Calculated properties

a-InGaZnO4 at a low density of 4.75 g/cm³, O atom (bonded to 1 In, 1 Ga and 1 Zn; 3.63 Å from the defect) at interstitial H (charge -1; as a hydroxyl; nearest metals Ga at 2.4 Å, In at 2.5 Å, Zn at 2.7 Å, In at 2.9 Å and In at 3.0 Å)
functional: LAK on r2SCAN geometries
remark: such values missed their lab check; a learned potential made the glass; metals trap two of the electrons, and in HSE06 such forms are almost never as stable as charge +1
C_Q(¹⁷O): 3.67 MHz

silicon [Fd-3m], Co interstitial at the (111) ISF, in the q = +1 charge state
functional: r2SCAN meta-GGA
remark: not checked against measurements
segregation energy at the lowest-energy site in the fault (negative = bound): 0.006 eV
minimum segregation energy among sites near the fault, negative if attractive: -0.002 eV